Calculated properties

Calculations on AgBTe2 [I-42d] with OFR2 yield a calculated energy gap of 1.36 eV. Calculations on GaInCu2Se4 [I-4] with r2SCAN+SOC yield a calculated energy gap of 0.28 eV. Calculations on CGeSi8 [R3m] with HSE yield a calculated energy gap of 0.00 eV. With r2SCAN+rVV10, we obtain for SnAl2ZnO6 [P-3m1] (+0.8% isotropic strain within the (0001) plane) a calculated energy gap of 0.00 eV. With r2SCAN+D3(BJ), we obtain for Y2B2O4SeS [Cm] a calculated energy gap of 2.91 eV. As measured, InN (wurtzite, P63mc) has a band gap of 0.7 eV (298 K, approximate). With HISS, we obtain for rock-salt indium nitride [Fm-3m] a calculated energy gap of 2.02 eV. Calculations on NiLa2Te [R-3m] (keeping the La2PtTe lattice) with r2SCAN+rVV10 yield a calculated energy gap of 0.00 eV. Calculations on Fe2PbS4 [I4/m] with GGA-PBEsol yield a calculated energy gap of 0.00 eV. Calculations on Al3Rh2Ta [P4mm] (keeping the TaAg2Al3 lattice) with HSE yield a calculated energy gap of 0.00 eV. With GGA-PBEsol, we obtain for Cu3K2RbAsP [R3m] a calculated energy gap of 1.20 eV. As measured, CdTe (zincblende, F-43m) has a band gap of 1.49 eV (298 K, direct). Calculations on cadmium telluride (CdTe) [P42/mnm] with DD-r2SCANH yield a calculated energy gap of 2.02 eV. With HSE, we obtain for ZnMg4SSeTe3 [Cm] a calculated energy gap of 2.37 eV. Calculations on WV4C4 [I4/m] with HSE yield a calculated energy gap of 0.00 eV. With HSE, we obtain for ordered Ga0.5Al0.5N [P-4m2] (pressurized to 2.5 GPa) a calculated energy gap of 4.18 eV. With HISS, we obtain for Cd6S3Se2Te [P3m1] a calculated energy gap of 1.10 eV. Experiment gives MgO (phase not stated) at ambient pressure a band gap of 7.8 eV (bulk value, approximate). Calculations on h-magnesium oxide (pressurized to 8 GPa) with LDA yield a calculated energy gap of 3.62 eV.